First-principles data

* OH-terminated a-MoO₃ (4.1 OH/nm²) as a model for molybdenum native oxide, (1-ethyl-1,4-cyclohexadiene)(ethylbenzene)ruthenium adsorbed, 1.46 nm² cell: transition-state theory on r2SCAN+rVV10 (remark: not checked against measurements; one patch of a glass that a learned potential made) Arrhenius E_a for molecular desorption at 250 °C 2.13 eV, log10 of the pre-exponential for desorption of the adsorbed molecule without reaction, in s⁻¹, at 250 °C 18.9, log10(k_des/s⁻¹) for molecular desorption at 150 °C -6.5, log10(k_des/s⁻¹) for molecular desorption at 250 °C -1.6, log10(k_des/s⁻¹) for molecular desorption at 350 °C 1.7, log10(k_des/s⁻¹) for molecular desorption at 450 °C 4.0
* methylated amorphous SiO2 (a model of SiOCH), with 2.8 Si-CH3 and 1.4 OH per nm², tris(tert-butoxy)(hydroxy)silane adsorbed on a full inhibitor layer of (dimethylamino)trimethylsilane (bound by SiMe3(NMe2) + H* → SiC3H9* + C2H7N; 0.7 per nm²), 1.45 nm² cell: transition-state theory on optB88-vdW//r2SCAN+rVV10 (remark: not checked against measurements; one patch of a glass that a learned potential made; the slab may have a lower form; with estimated vibrations) Arrhenius E_a for molecular desorption at 250 °C 1.16 eV, log10(k_des/s⁻¹) for molecular desorption at 150 °C 5.8, log10(k_des/s⁻¹) for molecular desorption at 250 °C 8.5, log10(k_des/s⁻¹) for molecular desorption at 350 °C 10.3
* clean W(110), MoCl5 adsorbed on a full inhibitor layer of butanal (bound by butanal → C4H7O* + ½ H2; 4.0 per nm²), less one molecule per cell,, 1.48 nm² cell: transition-state theory on r2SCAN+rVV10 (remark: not checked against measurements; the inhibitors move aside, over an unknown barrier; with estimated vibrations) Arrhenius E_a for molecular desorption at 400 °C 4.57 eV, log10 of the pre-exponential for desorption of the adsorbed molecule without reaction, in s⁻¹, at 400 °C 18.7, log10(k_des/s⁻¹) for molecular desorption at 250 °C -25.4, log10(k_des/s⁻¹) for molecular desorption at 400 °C -15.6, log10(k_des/s⁻¹) for molecular desorption at 550 °C -9.3
* amorphous HfO2 with 6.7 OH per nm², HfCl4 adsorbed on a full inhibitor layer of butyltrihydroxysilane (bound by Si(nBu)(OH)3 + OH* → SiC4H11O3* + H2O; 4.2 per nm²), less one molecule per cell,, 1.19 nm² cell: transition-state theory on optB88-vdW//r2SCAN+rVV10 (remark: not checked against measurements; one patch of a glass that a learned potential made; the reference layer relaxed to a lower form; with estimated vibrations) Arrhenius E_a for molecular desorption at 250 °C 1.64 eV, log10(k_des/s⁻¹) for molecular desorption at 150 °C -2.2, log10(k_des/s⁻¹) for molecular desorption at 250 °C 1.6, log10(k_des/s⁻¹) for molecular desorption at 350 °C 4.1
* hydroxylated monoclinic ZrO2(-111), with 4.5 bridging OH per nm², tetrakis(dimethylamido)zirconium adsorbed on a full inhibitor layer of butanethiol (bound by BuSH + OH* → C4H9S* + H2O; 3.0 per nm²), less one molecule per cell,, 1.33 nm² cell: transition-state theory on r2SCAN+rVV10 (remark: not checked against measurements; it binds more strongly between the inhibitors; with estimated vibrations) Arrhenius E_a for molecular desorption at 250 °C 1.45 eV, log10 of the pre-exponential for desorption of the adsorbed molecule without reaction, in s⁻¹, at 250 °C 25.2, log10(k_des/s⁻¹) for molecular desorption at 150 °C 7.9, log10(k_des/s⁻¹) for molecular desorption at 250 °C 11.2
* clean (100) surface of TiN, MoCl5 adsorbed on a full inhibitor layer of trichloro(propyl)silane (bound by Si(nPr)Cl3 → SiC3H7Cl2* + Cl*; 1.7 per nm²), 1.78 nm² cell: transition-state theory on r2SCAN+rVV10 (remark: not checked against measurements; with estimated vibrations) Arrhenius E_a for molecular desorption at 400 °C 3.27 eV, log10(k_des/s⁻¹) for molecular desorption at 250 °C -12.2, log10(k_des/s⁻¹) for molecular desorption at 400 °C -5.2, log10(k_des/s⁻¹) for molecular desorption at 550 °C -0.7
* amorphous Si3N4 with 4.3 F and 4.3 NH per nm², tetrakis(tert-butoxo)hafnium adsorbed, 1.16 nm² cell: transition-state theory on optB88-vdW//r2SCAN+rVV10 (remark: not checked against measurements; crowded by its periodic images; one patch of a glass that a learned potential made; the slab has a lower form) Arrhenius E_a for molecular desorption at 250 °C 1.50 eV, log10(k_des/s⁻¹) for molecular desorption at 150 °C 2.7, log10(k_des/s⁻¹) for molecular desorption at 250 °C 6.2, log10(k_des/s⁻¹) for molecular desorption at 350 °C 8.5, log10(k_des/s⁻¹) for molecular desorption at 450 °C 10.1
* (0001)-oriented Ru with a (2×2) superstructure of hcp-bound O (one O per four surface Ru atoms), (cyclopentadienyl)tris(dimethylamido)hafnium adsorbed, 1.01 nm² cell: transition-state theory on r2SCAN+rVV10 (remark: not checked against measurements; crowded by its periodic images; the adsorbed molecule has a nearly broken bond) Arrhenius E_a for molecular desorption at 250 °C 2.40 eV, log10 of the pre-exponential for desorption of the adsorbed molecule without reaction, in s⁻¹, at 250 °C 23.8, log10(k_des/s⁻¹) for molecular desorption at 150 °C -4.8, log10(k_des/s⁻¹) for molecular desorption at 250 °C 0.7, log10(k_des/s⁻¹) for molecular desorption at 350 °C 4.4, log10(k_des/s⁻¹) for molecular desorption at 450 °C 7.0
* amorphous WO3 with 4.1 OH per nm² (a model of tungsten's native oxide), carrying the product of O-H* + RuCp2 → O-Ru(C5H5)* + CpH, H2 adsorbed, 1.46 nm² cell: transition-state theory on optB88-vdW//r2SCAN+rVV10 (remark: not checked against measurements; one patch of a glass that a learned potential made; the precursor's own reaction is doubtful) Arrhenius E_a for molecular desorption at 250 °C 0.02 eV, log10(k_des/s⁻¹) for molecular desorption at 150 °C 11.8, log10(k_des/s⁻¹) for molecular desorption at 250 °C 11.9, log10(k_des/s⁻¹) for molecular desorption at 350 °C 11.9, log10(k_des/s⁻¹) for molecular desorption at 450 °C 11.9
* dimerized Si(100)-(2×1) slab bearing one OH per dimer along one side of the row and one H per dimer along the other, MoCl5 adsorbed on a full inhibitor layer of (dimethylamino)trimethylsilane (bound by SiMe3(NMe2) + H* → SiC3H9* + C2H7N; 3.4 per nm²), less one molecule per cell,, 1.18 nm² cell: transition-state theory on optB88-vdW//r2SCAN+rVV10 (remark: not checked against measurements; an electron may have moved between the precursor and the surface; with estimated vibrations) Arrhenius E_a for molecular desorption at 400 °C 1.19 eV, log10(k_des/s⁻¹) for molecular desorption at 250 °C 4.9, log10(k_des/s⁻¹) for molecular desorption at 400 °C 7.5, log10(k_des/s⁻¹) for molecular desorption at 550 °C 9.1
* clean Cu(111), H2O adsorbed on a full inhibitor layer of butanoic acid (bound by nPrCOOH → C4H7O2* + ½ H2; 6.1 per nm²), 1.48 nm² cell: transition-state theory on r2SCAN+rVV10 (remark: this method missed its lab check on layers' densities and losses; includes a rearrangement of the surface; may be too slow, as its settled product isn't used) Arrhenius E_a for molecular desorption at 250 °C 0.72 eV, log10 of the pre-exponential for desorption of the adsorbed molecule without reaction, in s⁻¹, at 250 °C 17.1, log10(k_des/s⁻¹) for molecular desorption at 150 °C 8.4, log10(k_des/s⁻¹) for molecular desorption at 250 °C 10.1, log10(k_des/s⁻¹) for molecular desorption at 350 °C 11.2, log10(k_des/s⁻¹) for molecular desorption at 450 °C 12.0
* native oxide of Co metal (wurtzite CoO(0001) model, 5.7 bridging OH groups per nm²), MoO2Cl2 adsorbed on a full inhibitor layer of aniline (bound by aniline + OH* → C6H6N* + H2O; 3.6 per nm²), 1.40 nm² cell: transition-state theory on optB88-vdW//r2SCAN+rVV10 (remark: not checked against measurements; this method nearly closes the oxide's gap; with estimated vibrations) Arrhenius E_a for molecular desorption at 400 °C 2.06 eV, log10(k_des/s⁻¹) for molecular desorption at 250 °C -2.0, log10(k_des/s⁻¹) for molecular desorption at 400 °C 2.5, log10(k_des/s⁻¹) for molecular desorption at 550 °C 5.3
* disordered RuO2 layer on Ru(0001), with 3.8 OH per nm² (a model of ruthenium's native oxide), tetrakis(dimethylamido)hafnium adsorbed on a full inhibitor layer of acetylacetone (enol) (bound by Hacac + OH* → C5H7O2* + H2O; 2.5 per nm²), 1.57 nm² cell: transition-state theory on rev-vdW-DF2//r2SCAN+rVV10 (remark: not checked against measurements; its electronic state is in doubt; one patch of a glass that a learned potential made; with estimated vibrations) Arrhenius E_a for molecular desorption at 250 °C 1.03 eV, log10(k_des/s⁻¹) for molecular desorption at 150 °C 9.9, log10(k_des/s⁻¹) for molecular desorption at 250 °C 12.3
* bare Mo(110), (2,4-dimethylpentadienyl)(ethylcyclopentadienyl)ruthenium adsorbed, 1.12 nm² cell: transition-state theory on r2SCAN+rVV10 (remark: crowded by its periodic images; the adsorbed molecule has a nearly broken bond) Arrhenius E_a for molecular desorption at 250 °C 4.12 eV, log10 of the pre-exponential for desorption of the adsorbed molecule without reaction, in s⁻¹, at 250 °C 18.8, log10(k_des/s⁻¹) for molecular desorption at 150 °C -30.2, log10(k_des/s⁻¹) for molecular desorption at 250 °C -20.8, log10(k_des/s⁻¹) for molecular desorption at 350 °C -14.5, log10(k_des/s⁻¹) for molecular desorption at 450 °C -9.9
* bare W-terminated WC(0001), MoCl5 adsorbed on a full inhibitor layer of (dimethylamino)trimethylsilane (bound by SiMe3(NMe2) → SiC4H12N* + CH3*; 1.1 per nm²), 0.88 nm² cell: transition-state theory on rev-vdW-DF2//r2SCAN+rVV10 (remark: not checked against measurements; with estimated vibrations) Arrhenius E_a for molecular desorption at 400 °C 3.46 eV, log10(k_des/s⁻¹) for molecular desorption at 250 °C -14.3, log10(k_des/s⁻¹) for molecular desorption at 400 °C -6.8, log10(k_des/s⁻¹) for molecular desorption at 550 °C -2.1
* bare cubic TaN(100), distorted, MoO2Cl2 adsorbed on a full inhibitor layer of bis(dimethylamino)dimethylsilane (bound by SiMe2(NMe2)2 → SiC4H12N* + C2H6N*; 1.3 per nm²), less one molecule per cell,, 1.54 nm² cell: transition-state theory on optB88-vdW//r2SCAN+rVV10 (remark: not checked against measurements; its electronic state is in doubt; the ideal slab's distortion is peculiar to this cell; with estimated vibrations) Arrhenius E_a for molecular desorption at 400 °C 6.10 eV, log10(k_des/s⁻¹) for molecular desorption at 250 °C -39.0, log10(k_des/s⁻¹) for molecular desorption at 400 °C -25.9, log10(k_des/s⁻¹) for molecular desorption at 550 °C -17.6